First-principles data

- amorphous InGaZnO4 surface with 6.9 OH groups per nm², those unreacted O-H bonds that were held in place (6 per cell) around the step O-SnMe3* + H2O → O-SnMe2(OH)* + CH4 (earlier: SnMe4 binds at O-H and loses Me as CH4), A_cell = 1.2 nm²: finite-field PBEsol (remark: not checked against measurements; one small patch, and a learned potential made the glass; another conformer than in r2SCAN+rVV10; each bond is taken as a local mode) summed infrared intensity of their stretches (before the step, field normal to the surface) 42 km/mol
- hydroxylated (-111) surface of monoclinic ZrO2 with 4.5 bridging OH groups per nm², those unreacted O-H bonds that were held in place (3 per cell) around the step O-H* + O-HfCl3* → (O)2HfCl2* + HCl (earlier: HfCl4 binds at O-H and loses Cl as HCl), A_cell = 1.3 nm²: finite-field PBEsol (remark: not checked against measurements; each bond is taken as a local mode) summed infrared intensity of their stretches (before the step, field normal to the surface) 38 km/mol
- β-Si3N4(0001) with 6.0 OH and 6.0 NH per nm², those unreacted O-H bonds that were held in place (5 per cell) around the step O-H* + Hf(NMe2)4 → O-Hf(NMe2)3* + HNMe2, 1.5 nm² cell: finite-field PBEsol (remark: not checked against measurements; each bond is taken as a local mode) summed infrared intensity of their stretches (before the step, field normal to the surface) 86 km/mol